La₂Ni₄PdSi₃ (space group P4̄m2, No. 115) by r2SCAN → mean Bader basin volume (La) 19.8 Å³, mean Bader basin volume (Ni) 14.4 Å³, mean Bader basin volume (Pd) 18.1 Å³, mean Bader basin volume (Si) 16.2 Å³
RbCeAuTe₃ (space group Cmcm, No. 63) by r2SCAN+rVV10 → mean Bader basin volume (Rb) 28.2 Å³, mean Bader basin volume (Ce) 20.8 Å³, mean Bader basin volume (Au) 26.5 Å³, mean Bader basin volume (Te) 41.9 Å³
Ca₄Mn₂Al₂O₁₁ (space group Fmmm, No. 69) by r2SCAN+U → mean Bader basin volume (Ca) 11.1 Å³, mean Bader basin volume (Mn) 6.7 Å³, mean Bader basin volume (Al) 3.4 Å³, mean Bader basin volume (O) 12.9 Å³
Ba6BiP3 (space group P21/m) by r2SCAN+rVV10 → mean Bader basin volume (Ba) 33.1 Å³, mean Bader basin volume (Bi) 60.8 Å³, mean Bader basin volume (P) 47.4 Å³
Pd₃CrTe₈ (space group C2/m, No. 12) by r2SCAN+rVV10 → mean Bader basin volume (Pd) 18.2 Å³, mean Bader basin volume (Cr) 12.2 Å³, mean Bader basin volume (Te) 29.1 Å³
U₂Os₃Si₅ (space group C2/c, No. 15) by r2SCAN → mean Bader basin volume (U) 19.4 Å³, mean Bader basin volume (Os) 21.1 Å³, mean Bader basin volume (Si) 12.8 Å³
CaLaCuTeS₂ (space group Cmcm, No. 63) by r2SCAN+rVV10 → mean Bader basin volume (Ca) 14.8 Å³, mean Bader basin volume (La) 21.5 Å³, mean Bader basin volume (Cu) 14.6 Å³, mean Bader basin volume (Te) 41.2 Å³, mean Bader basin volume (S) 32.3 Å³
LiSO3Br (space group C2/m) by r2SCAN+rVV10 → mean Bader basin volume (Li) 3.2 Å³, mean Bader basin volume (S) 5.4 Å³, mean Bader basin volume (Br) 36.8 Å³, mean Bader basin volume (O) 17.9 Å³
CeGaTe₂ (space group P2₁/m, No. 11) by r2SCAN+rVV10 → mean Bader basin volume (Ce) 21.8 Å³, mean Bader basin volume (Ga) 19.8 Å³, mean Bader basin volume (Te) 36.6 Å³
C₉H₇ClN₂ (space group P1̄, No. 2) by r2SCAN+rVV10 → mean Bader basin volume (C) 9.5 Å³, mean Bader basin volume (H) 6.3 Å³, mean Bader basin volume (N) 15.4 Å³, mean Bader basin volume (Cl) 28.8 Å³
TbCo3Ga2 (space group P6/mmm) by r2SCAN → mean Bader basin volume (Tb) 16.4 Å³, mean Bader basin volume (Co) 14.0 Å³, mean Bader basin volume (Ga) 15.2 Å³
Ca3Be2TiSi2As6O20 (space group P-3c1) by r2SCAN → mean Bader basin volume (Ca) 11.7 Å³, mean Bader basin volume (Be) 1.4 Å³, mean Bader basin volume (Ti) 6.8 Å³, mean Bader basin volume (Si) 2.8 Å³, mean Bader basin volume (As) 18.8 Å³, mean Bader basin volume (O) 14.8 Å³
tin(II) oxide carbodiimide (Sn₂O(CN₂)) (space group Pccn, No. 56) by r2SCAN → mean Bader basin volume (Sn) 25.3 Å³, mean Bader basin volume (C) 6.2 Å³, mean Bader basin volume (O) 13.3 Å³, mean Bader basin volume (N) 16.2 Å³
LaRuGeN (space group P4/nmm) by r2SCAN → mean Bader basin volume (La) 20.8 Å³, mean Bader basin volume (Ru) 18.5 Å³, mean Bader basin volume (Ge) 13.9 Å³, mean Bader basin volume (N) 16.5 Å³
Ba(O₂)F (space group Cm, No. 8) by r2SCAN → mean Bader basin volume (Ba) 23.9 Å³, mean Bader basin volume (O) 14.0 Å³, mean Bader basin volume (F) 15.2 Å³
CaAg₅Zn₇ (space group Imm2, No. 44) by r2SCAN → mean Bader basin volume (Ca) 14.3 Å³, mean Bader basin volume (Ag) 19.4 Å³, mean Bader basin volume (Zn) 16.1 Å³
Cd3BeO4 (space group Pmn21) by r2SCAN → mean Bader basin volume (Cd) 16.4 Å³, mean Bader basin volume (Be) 1.4 Å³, mean Bader basin volume (O) 13.7 Å³
Ba₄Ir₃O₁₀ (space group Cmce, No. 64) by r2SCAN → mean Bader basin volume (Ba) 22.7 Å³, mean Bader basin volume (Ir) 11.7 Å³, mean Bader basin volume (O) 12.8 Å³
Y₅RuRh₂ (space group Pbam, No. 55) by r2SCAN → mean Bader basin volume (Y) 17.4 Å³, mean Bader basin volume (Ru) 35.4 Å³, mean Bader basin volume (Rh) 34.2 Å³
Li₂Ba₃TaO₆ (space group P3̄m1, No. 164) by r2SCAN → mean Bader basin volume (Li) 3.6 Å³, mean Bader basin volume (Ba) 31.4 Å³, mean Bader basin volume (Ta) 8.8 Å³, mean Bader basin volume (O) 15.9 Å³
Ag₂Ga₂Se₃S (space group C2, No. 5) by r2SCAN → mean Bader basin volume (Ag) 22.8 Å³, mean Bader basin volume (Ga) 14.1 Å³, mean Bader basin volume (Se) 30.4 Å³, mean Bader basin volume (S) 26.2 Å³
Rb₂MnSc₂S₆ (space group C2/m, No. 12) by r2SCAN → mean Bader basin volume (Rb) 27.4 Å³, mean Bader basin volume (Mn) 9.4 Å³, mean Bader basin volume (Sc) 10.1 Å³, mean Bader basin volume (S) 29.6 Å³
Cu₂CoSe₄ (space group C2/m, No. 12) by r2SCAN → mean Bader basin volume (Cu) 11.7 Å³, mean Bader basin volume (Co) 10.4 Å³, mean Bader basin volume (Se) 21.3 Å³
Sc₂Mn₃Co (space group Cmcm, No. 63) by r2SCAN → mean Bader basin volume (Sc) 11.7 Å³, mean Bader basin volume (Mn) 17.3 Å³, mean Bader basin volume (Co) 18.8 Å³